Compound & Symmetry & Case & Method & Remark & Result \\
\hline
RuCuO$_4$ & - & (010) surface slab, about 9 Å thick ({100} on the underlying tetragonal axes), with Se for the outermost O & r²SCAN & - & work function Φ 5.81 eV \\
Ti$_{10}$Al$_3$Sb$_3$ & P$\bar{6}$2m & As$_\text{Sb}$ center, 1 in 6 & PBEsol & - & density of states within about 0.4 eV of the Fermi energy 0.856 states/eV per atom \\
Co$_2$Al & Cmmm & - & PBEsol & - & a-axis lattice constant 3.977 Å; cell parameter along the b axis 12.00 Å; length of lattice vector c 2.771 Å; mass per unit volume 7.273 g/cm^3; average nearest-neighbor distance 2.418 Å; minimum nearest-neighbour distance 2.416 Å \\
NbW$_3$S$_6$Se$_2$ & P$\bar{6}$m2 & Vac$_\text{W}^{×}$ center (site 2 of 2), 36-atom cell, from the pure elements & SevenNet-l3i5 (machine-learned potential) & doubtful: it includes the strain energy of another functional's geometry & formation energy 4.65 eV \\
SrPtZn & Pnma & - & r²SCAN+SOC & - & calculated electronic band gap 0.00 eV \\
Ta$_2$VN$_3$ & P$\bar{6}$m2 & C$_\text{N}$ center (next to 6 Ta), 1 in 12 & r²SCAN & - & a-axis lattice constant 2.897 Å; length of lattice vector c 8.407 Å; mean dopant-site bond length (CN = 6) 2.210 Å; lattice volume change on a per-atom basis 0.505 % \\
KCrSeTe & R3m & - & r²SCAN & - & maximum site-projected spin moment 3.241 μB \\
Fr2AlSb2 & C2/c & - & HISS & doubtful: the average over energy may be far from the value at the Fermi level itself, and can even change the other way & density of states within about 0.4 eV of the Fermi energy 0.685 states/eV per atom \\
SnSi4C3Ge2 & P3m1 & neutral Si-on-C antisite (next to 3 Si and 1 Sn), 30-atom cell, from the pure elements & rev-vdW-DF2 & doubtful: it includes the strain energy of another functional's geometry & formation energy -0.94 eV \\
Zr$_3$CoGe$_2$ (100) surface & Pnma & 16.0 Å film & PBEsol & - & work function Φ 4.09 eV \\
PtPd$_3$Te$_8$ (10$\bar{1}$0) surface & P$\bar{3}$m1 & 10.5 Å film & TM & - & work function Φ 4.88 eV \\
Ru$_3$Ir$_2$NiAl$_2$ (110) surface & P4/mmm & 5.8 Å film & optB88-vdW & doubtful: it includes the strain energy of another functional's geometry & surface formation energy 2.75 J/m² \\